DFT results

- rhombohedral CaTa3C4 in R-3m: r2SCAN formation energy -0.5 eV/atom
- tetragonal Co6P in P4/mmm: r2SCAN formation energy 0.0 eV/atom
- orthorhombic SrLaCoO4 in Cmcm: r2SCAN+U formation energy -2.7 eV/atom
- CoBO3 in R-3c: r2SCAN+U formation energy -1.9 eV/atom
- tetragonal ThUCoRu5 in P4/mmm: PBE formation energy -0.2 eV/atom
- tetragonal MgFe4Al8 in I4/mmm: r2SCAN formation energy -0.2 eV/atom
- LaGdO3 in P-3m1: r2SCAN formation energy -3.7 eV/atom
- Ni(NH3)2Cl2 in Cm: HSE06+D3 formation energy -0.7 eV/atom